DFT results

Formula	Symmetry	System	Functional	Remark	Result
trigonal TaSi₂	P3₁12	Sb_Si, 1 out of 18	DFT-r2SCAN	doubtful: it includes the strain energy of another functional's geometry	energy of substitution 1.9 eV
LuYIr6C4	P6/mmm	-	RPBE	-	volume per atom 13 A^3/atom
ZrVC2	P4/mmm	(110) surface, 6.7 Å film	DFT-PBEsol	-	surface energy per unit area 1.3 J/m2
orthorhombic VTi₂C₃ (001)	Immm	film 4.5 angstroms in thickness	PET-OMat-S (machine-learned potential)	-	surface energy per unit area 3.3 J/m2
orthorhombic Ni₃CoB₂ (110)	Fmm2	film 7.3 angstroms in thickness	DFT (LDA)	-	density of electronic states g(E) within roughly 0.2 eV on either side of the Fermi level 0.955 states/eV per atom; near-EF spin polarization -30.43 %; largest on-site spin moment 0.906 μB
orthorhombic NiPtSi₂ (010)	Pmc2₁	film 11.7 angstroms in thickness	PET-OMAD-S (machine-learned potential)	-	surface energy per unit area 2.2 J/m2
orthorhombic Rb₂FCl	Pma2	-	PBE+D3(BJ)	-	calculated energy gap 4.7 eV
Janus SnSSe	-	P_Se, 16.7% P-doped, under +0.75% (0001) epitaxial strain	PBE+D3(BJ)	doubtful	net magnetic moment of the simulation cell (spin only) 0.375 μB; largest on-site spin moment 0.084 μB
Al4Se3S	P3m1	Sn substituting for Al (site 4 of 4), 6.25% Sn	PBE+D3(BJ)	doubtful: the moment doesn't fit the electron count, so bands are partly filled on this k-mesh	net magnetic moment of the simulation cell (spin only) 0.658 μB; largest on-site spin moment 0.036 μB
Si7Ge	P-43m	-	DFT-PBE	-	frequency of the highest optical mode at Γ in the computed cell 491.4 1/cm; mixing energy relative to Ge and Si in the Fd-3m structure 9.428 meV per atom
Na2TiO3	C2/c	-	DFT-PBEsol	-	average distance between Ti and its 6 nearest neighbours 1.988 Å
4H-Ag (0001)	-	film 7.0 angstroms in thickness	revPBE	doubtful	density of electronic states g(E) within roughly 0.2 eV on either side of the Fermi level 0.302 states/eV per atom
tetragonal Ni₂B	I4/mcm	Bᵢ⁰, 24-atom simulation cell	optB86b-vdW	-	density of electronic states g(E) within roughly 0.4 eV on either side of the Fermi level 0.471 states/eV per atom
tetragonal CeO₂	I4₁/amd	Fᵢ⁰, 30-atom simulation cell	DFT (LDA)	-	maximum displacement of a host atom from its unrelaxed position 0.483 Å
half-Heusler PbAuY (110)	-	film 7.1 angstroms in thickness	MACE-MPA-0 (machine-learned potential)	-	surface energy per unit area 0.8 J/m2
InAlN2	P3m1	(11-20) surface, 5.0 Å film	DFT-PBE	-	CBM depth below vacuum 4.4 eV
4Hc-TaSe2	P63mc	sheet, 2 layers	DFT (LDA)	-	density of electronic states g(E) within roughly 0.2 eV on either side of the Fermi level 0.791 states/eV per atom
tetragonal AlZn₂Mn₃	P4/mmm	-	MACE-MPA-0 (machine-learned potential)	-	Voigt–Reuss–Hill shear modulus 66.21 GPa; Hill-averaged Young's modulus 167.7 GPa; C11 206.9 GPa; C12 51.36 GPa; C13 103.0 GPa; C33 148.8 GPa
β-Ge₃N₄ (0001)	-	film 7.7 angstroms in thickness	DFT-r2SCAN	-	E_vac − E_VBM 6.2 eV
pyrite-type OsSe₂	-	Bi_Se, 1 out of 16	DFT-PBEsol	-	energy of substitution 2.2 eV
cubic InLi₃ (110)	Fm-3m	film 7.0 angstroms in thickness	DFT-PBE	-	surface energy per unit area 0.6 J/m2
trigonal Se	-	Sb_Se, 1 out of 27	PET-OMat-S (machine-learned potential)	-	energy of substitution -0.1 eV
orthorhombic WTaN₂	Pmm2	Hf_W, biaxial ε∥ = +1% in (010) ∥ {11-20}_hex of the parent lattice, 25% Hf-doped	RPBE	-	density of electronic states g(E) within roughly 0.4 eV on either side of the Fermi level 0.267 states/eV per atom
Ga6AsP3Sb2	P1	-	PBEsol+D3	-	CBM effective mass 0.06 m₀
HfZrTi2S8	P3m1	neutral Ti vacancy (site 2 of 2), 36-atom cell, from the pure elements	DFT-PBE	doubtful: it includes the strain energy of another functional's geometry	formation energy E_f 5.3 eV
hexagonal TaB₂	-	W_Ta, 1 out of 8	LAK	doubtful: it includes the strain energy of another functional's geometry	energy of substitution 1.9 eV
sphalerite-type CdSe	-	Te_Se, 1 out of 16	PBEsol+D3(BJ)	doubtful: it includes the strain energy of another functional's geometry	energy of substitution 0.6 eV
tetragonal NiMo (101)	P4/mmm	film 8.6 angstroms in thickness	SevenNet-0 (machine-learned potential)	-	surface energy per unit area 2.1 J/m2
orthorhombic AlSc₂Y₂PN₄	Imm2	V_Sc⁰ (6-fold site), 30-atom simulation cell	LAK	doubtful	calculated largest spacing between adjacent energy levels near the Fermi level 0.765 eV
CsCl-type MgPd	Pm-3m	(110) surface, 11.3 Å film	WC	doubtful: it includes the strain energy of another functional's geometry	surface energy per unit area 1.3 J/m2
rhombohedral Al₂Ga₂PdGe	R3m	Ga_Al⁰ (10-fold site), 24-atom simulation cell	DFT-PBEsol	-	average outward displacement of the defect's nearest neighbors 0.007 Å; maximum displacement of a host atom from its unrelaxed position 0.029 Å
cubic InN (110)	F-43m	film 7.1 angstroms in thickness	DFT (LDA)	-	E_vac − E_VBM 5.6 eV